Formula & Space group & System & Theory & Remark & Result \\
\hline
baddeleyite-type HfO$_{2}$ & - & Si–H defect pair (Si$_{\mathrm{Hf}}$–H$_{\mathrm{i}}$), charge 0, spin 1/2, about C1 symmetry, nucleus: O with 3 Hf at 2.10 to 2.18 Å, 2.55 Å from the atom with the most spin & r2SCAN on HSE06 geometries & this charge is never the stable one & ¹⁷O quadrupole coupling constant 0.94 MHz; local spin population from Voronoi analysis 0.038 electrons \\
reactant complex of the gas-phase insertion Co(tmeda)Cl2 + SiCl2 → Co(SiCl3)(tmeda)Cl & - & quartet; tmeda: tetramethylethylenediamine & PW6B95-D3(BJ)//ωB97X-D3(BJ) & not checked against measurements & H$_{rel}$ (298 K, separated reactants as zero) -89.8 kJ mol⁻¹ \\
GaN & - & Ga-on-N antisite defect (Ga$_{\mathrm{N}}$), charge +3, spin 1/2, about Cs symmetry, nucleus: Ga with 2 N at 2.13 Å and 3 Ga at 2.38 to 2.39 Å, part of the defect and with the most spin & PBEsol on HSE06 geometries & this charge is never the stable one; the isotropic part lacks core polarization & A$_{iso}$(⁶⁹Ga) 498 MHz; Ga-69 dipolar hyperfine constant A$_{dip}$ (A∥ = A$_{iso}$ + 2A_dip) 111 MHz \\
amorphous In-Ga-O with In:Ga = 1:2 & - & O atom (neighbours Ga at 1.84 Å (which has 4 O), Ga at 1.85 Å (4 O), In at 2.20 Å (4 O); 3.03 Å from the defect) at an O vacancy (charge +1; the missing O was bonded to 1 In and 2 Ga; nearest metals Ga at 1.7 Å, In at 2.1 Å, Ga at 2.5 Å, In at 3.1 Å and Ga at 3.6 Å) & HSE06 on r2SCAN geometries & not checked against measurements; a learned potential made the glass; this form is never the stable one in HSE06 & ¹⁷O isotropic hyperfine coupling constant -81.0 MHz; smallest-magnitude principal component of the oxygen-17 hyperfine interaction -67.0 MHz; intermediate-magnitude principal component of the oxygen-17 hyperfine interaction -68.0 MHz; principal ¹⁷O hyperfine coupling constant of largest magnitude -107 MHz \\
AlAs & - & Zn atom occupying an Al lattice site (Zn$_{\mathrm{Al}}$), q = -1 & HSE06 & - & zinc–arsenic distance for the 4 closest arsenic neighbors 2.46 angstrom; spring constant along the Zn–As axis for each of the 4 nearest As atoms 4.4 eV/Å² \\
dissociative attachment process e + In(O)H → O⁻ + InH in the gas phase & - & - & ωB97M-V//ωB97X-D3(BJ) & not checked against measurements & reaction threshold energy from thermochemistry at 0 K 1.77 eV \\
solid Zn2(C7H12NS2)4 (C7H12NS2 has SMILES S=C([S-])N1CCCCCC1) & - & P21/c phase, molecular solid, 2 formula units in each primitive cell & rev-vdW-DF2 & - & average length of the Zn–S bonds 2.379 angstrom; minimum intermolecular S–H distance 2.69 angstrom; smallest intermolecular H–H separation 2.11 angstrom; minimum intermolecular C–H distance 2.73 angstrom; minimum intermolecular Zn–C distance 4.12 angstrom \\
bare (100) face of TiN & - & reaction Ru(EtCp)(dmpd) → C14H19Ru* + H* (by C-H scission, with the H going to the surface's N; Ru(EtCp)(dmpd) = (2,4-dimethylpentadienyl)(ethylcyclopentadienyl)ruthenium), 1.16 nm² supercell & rev-vdW-DF2//r2SCAN+rVV10 & not checked against measurements & reaction energy to the adsorbed products, relative to the separated reactants -0.14 eV \\
first transition state in the aqueous cleavage of the In-O bond of In(OH)2(H2O)-OGa(OH)2(H2O) (a cluster model of an oxide of In, Ga, Zn or Sn, such as IGZO or ITO) by HCl & - & 3 further explicit waters, etchant at 1 mol/L, its parts already together, a path on which the metal first binds the new group; at this point: In-Cl forms & B3LYP-D4/C-PCM & - & distance between the central In and the leaving O 2.158 angstrom; magnitude of the imaginary vibrational frequency 63 cm-1; interatomic distance r(In-Cl) for the developing bond 3.291 angstrom; angle between the incoming and leaving groups at the reaction center 142 degrees \\
gas-phase reaction SnH2Et2 → SnH2Et + Et & - & - & ωB97M-V//PBE0-D3(BJ) & - & BDE_298 269.6 kJ mol⁻¹; Gibbs free energy of reaction at 298 K and 1 bar 212 kJ mol⁻¹; Gibbs free energy of reaction at 500 K and 1 bar 172 kJ mol⁻¹; Gibbs free energy of reaction at 700 K and 1 bar 132 kJ mol⁻¹ \\
the gas-phase reaction Ti(C5Me5)(OtBu)3 → Ti(C5Me5)(OH)(OtBu)2 + Me2C=CH2 & - & - & ωB97M-V//PBE0-D3(BJ) & not checked against measurements & ΔH_298K for the reaction 68.2 kJ mol⁻¹; Gibbs free energy of reaction at 298 K and 1 bar 9 kJ mol⁻¹; Gibbs free energy of reaction at 500 K and 1 bar -33 kJ mol⁻¹; Gibbs free energy of reaction at 700 K and 1 bar -75 kJ mol⁻¹ \\
complex of MoBr$_{3}$ with CH$_{3}$Br produced in the gas-phase abstraction reaction between MoBr$_{4}$ and CH$_{3}$ & - & 2S + 1 = 4 & ωB97M-V//ωB97X-D3(BJ) & not checked against measurements & H$_{rel}$ (298 K, separated reactants as zero) -67.7 kJ mol⁻¹ \\
CaF2 & Fm-3m & vacancy of F, in its lowest form at each charge & HSE06 & the supercell may bias an open shell's anisotropy; not checked against measurements & ΔE^f (q = 0, hydrostatic, ΔV/V$_{0}$ = -1.5%) 7 meV; ΔE^f (q = 0, hydrostatic, ΔV/V$_{0}$ = +1.5%) -10 meV; E$_{form}$(ε$_{biax}$ = -2%) − E$_{form}$(ε$_{biax}$ = 0), (001) plane, q = 0 4 meV; E$_{form}$(ε$_{biax}$ = +2%) − E$_{form}$(ε$_{biax}$ = 0), (001) plane, q = 0 -29 meV; ΔE$_{f}$ (q = 0) at -1% strain under uniaxial stress along [110] 2 meV; ΔE$_{f}$ (q = 0) at +1% strain under uniaxial stress along [110] -2 meV \\
2×1-reconstructed clean Si(001) & - & reaction SiH2Cl2(g) → SiHCl2* + H* (dissociative adsorption; SiHCl2 goes to the Ge atom and H to the Si atom) at the two atoms of one dimer (bare Si and bare Ge), 2.36 nm² surface cell & r2SCAN+rVV10 & - & d_Si-Ge (new bond, final state) 2.36 angstrom; d_H-Si (new bond, final state) 1.49 angstrom \\
wurtzite AlN & P63mc & vacancy of Al next to a vacancy of N, charge 0, atom: Al with 4 N at 1.81 to 2.28 Å, 2.6 Å from the defect & r²SCAN & - & ground-state Bader charge of Al 2.36 e; Bader charge difference Δq of Al (defective minus pristine crystal) -0.04 e \\
Si(001)-2×1 with adsorbed H on all spectator sites & - & band of the bend of SiH bonded to three Si (4 modes per cell) at the reacting site after the step Cl* + H* → HCl(g) (with one atom from each of two neighbouring top atoms that aren't dimerised (SiH-Cl and SiH-H); each site atom also has an outer H), cell area 2.4 nm² & rev-vdW-DF2 & the product may have lower forms & intensity-weighted band centre (harmonic) 599 cm-1 \\